DFT results

crystal  space group  method  remark  result
Al7AsSb6  R3m  GGA-PBEsol  -  hole effective mass (harmonic mean over directions) 0.189 m0; Hill shear modulus 29.82 GPa; Hill Young's modulus E_H 75.86 GPa; elastic modulus C11 99.93 GPa; elastic modulus C12 35.28 GPa
ordered In₀.₆Al₀.₄As  Imm2  r2SCAN meta-GGA  -  hole effective mass (harmonic mean over directions) 0.154 m0
Mg₂LaTaO₆  P2₁/c  r2SCAN+D3(BJ)-ATM  doubtful  hole effective mass (harmonic mean over directions) 1.058 m0
CaHgF₄  P4/mmm  AK13  doubtful  hole effective mass (harmonic mean over directions) 2.650 m0
MgCd2HgS4  I-42m  rev-vdW-DF2  -  hole effective mass (harmonic mean over directions) 0.387 m0
CuHg₂AlS₄  I-42m  GGA-PBEsol  doubtful: the gap is so narrow that the bands may be inverted  hole effective mass (harmonic mean over directions) 0.170 m0
BeCd3O4  I-42m  GGA-PBEsol  doubtful  hole effective mass (harmonic mean over directions) 1.506 m0
ordered Mg₀.₂₅Cd₀.₂₅Zn₀.₅Te  I-42m  r2SCAN+D3(BJ)  -  hole effective mass (harmonic mean over directions) 0.301 m0
GaB₂P₃  Imm2  GGA-PBEsol  -  hole effective mass (harmonic mean over directions) 0.276 m0; Hill shear modulus 104.3 GPa; Hill Young's modulus E_H 248.1 GPa; ν_VRH 0.189; Vickers hardness predicted by an empirical model 15.76 GPa
ordered YIn₁.₅Ga₁.₅N₄  P3m1  TASK  -  hole effective mass (harmonic mean over directions) 0.592 m0
NaBrF₂  P6₃/mmc  GGA-PBEsol  -  hole effective mass (harmonic mean over directions) 1.315 m0
SnSiSe4  I-4  TASK  doubtful  hole effective mass (harmonic mean over directions) 0.793 m0
Ba₂PdH₄  I4/mmm  r2SCAN meta-GGA  doubtful: two programs disagree under PBEsol  hole effective mass (harmonic mean over directions) 1.916 m0
K₃VSe₄  I-43m  TM  -  hole effective mass (harmonic mean over directions) 0.894 m0
Ag2ZrCl6  R-3  DFT-LDA  doubtful  hole effective mass (harmonic mean over directions) 1.755 m0
ordered CuIn₀.₅Al₀.₅Se₀.₅S₁.₅  P1  GAM  -  hole effective mass (harmonic mean over directions) 0.693 m0
ScInSSe  R3m  SCAN+rVV10  -  hole effective mass (harmonic mean over directions) 0.326 m0
Mg3CdZn2O6  P3m1  r2SCAN meta-GGA  -  hole effective mass (harmonic mean over directions) 0.952 m0
Ca₃BrCl₅  Amm2  MS2  doubtful  hole effective mass (harmonic mean over directions) 3.304 m0
HgAl₄Sb₄S  R3m  r2SCAN meta-GGA  -  hole effective mass (harmonic mean over directions) 0.208 m0
Ca₂LaBiO₆  C2/m  vdW-DF2  -  hole effective mass (harmonic mean over directions) 2.043 m0
caesium silver bismuth chloride double perovskite  Fm-3m  DFT-LDA  -  hole effective mass (harmonic mean over directions) 0.398 m0
RaPdBr₆  R-3m  r2SCAN meta-GGA  -  hole effective mass (harmonic mean over directions) 1.295 m0
Cd6TeS4Se  Cm  r2SCAN meta-GGA  -  hole effective mass (harmonic mean over directions) 0.371 m0; maximum phonon frequency at Γ (simulation cell) 283.4 cm-1; formation energy referenced to the P31m phases of Cd₆S₅Se and Cd₆Te₅Se 9.016 meV/atom